First-principles data

GeIn4S3 (space group I4/mmm, tetragonal) (uniaxial [100] strain of -1%) was studied in HSE06 hybrid DFT, where its volume equals 22.0 Å³ per atom.